Within PBEsol, TiMn2Pt (space group P4/mmm) (spins up-down-up-down) is found to have a net moment of 0.00 μB/atom.